Ni-Ag-Cu-Al compound Ni2AgCu2Al5 [C2/m], (010) biaxial strain, ε = -2.4%; GGA-PBEsol (remark: doubtful); strain energy: 13.61 meV/atom